Task: estimate the rVV10 result for HfTi4S3Se7 [P3m1].
Answer: density of states within about 0.4 eV of the Fermi level 0.394 states/eV per atom, shear modulus (Hill average) 22.67 GPa, Young's modulus (Hill average) 56.52 GPa, elastic constant C11 109.6 GPa, elastic constant C12 25.41 GPa and elastic constant C13 16.25 GPa

Experiment gives VMn2Al (L21, Fm-3m) an ordered moment of 1.5 μB (for Mn, 298 K, neutron powder diffraction).
Task: estimate the PBEsol result for VMn2Al [I4/mmm] (remark: doubtful).
Answer: density of states within about 0.4 eV of the Fermi level 0.698 states/eV per atom, spin polarisation near the Fermi level -73.22 %, highest zone-centre vibration of the computed cell 391.8 cm⁻¹ and largest spin moment on one atom 1.327 μB

Q: What does LDA give for TaIr2Cu [Immm]?
A: The density of states within about 0.4 eV of the Fermi level is 0.554 states/eV per atom.

When unstrained Fe3O4 (Fd-3m) is measured, the ordered moment is 3.82 μB (for Fe, A site, polarized neutron diffraction).
Q: What does PBEsol give for magnetite (Fe3O4) [Fd-3m] (-3% uniaxial strain along [001])?
A: The density of states within about 0.4 eV of the Fermi level is 0.859 states/eV per atom, the spin polarisation near the Fermi level is -92.25 % and the largest spin moment on one atom is 3.161 μB.

Task: estimate the PBEsol result for Ti4NbVSi4 [P4/m].
Answer: density of states within about 0.4 eV of the Fermi level 0.562 states/eV per atom, shear modulus (Hill average) 111.3 GPa, Young's modulus (Hill average) 273.6 GPa, highest zone-centre vibration of the computed cell 476.2 cm⁻¹, energy of mixing from Ti2NbSi2 and Ti2VSi2 in the P4/mbm structure 6.955 meV/atom and Poisson's ratio (Hill average) 0.229

Task: estimate the PBEsol result for Nb2Ga5Pd [C222].
Answer: density of states within about 0.4 eV of the Fermi level 0.517 states/eV per atom, shear modulus (Hill average) 69.50 GPa, Young's modulus (Hill average) 180.3 GPa, highest zone-centre vibration of the computed cell 275.4 cm⁻¹, energy of mixing from NbPd3 and NbGa3 in the I4/mmm structure 11.71 meV/atom and Poisson's ratio (Hill average) 0.297

Q: What does LDA give for HfPdSn [Cmcm]?
A: The density of states within about 0.4 eV of the Fermi level is 0.621 states/eV per atom.

Task: estimate the optB88-vdW result for CaY2Pt3 [P4/mmm].
Answer: density of states within about 0.4 eV of the Fermi level 0.472 states/eV per atom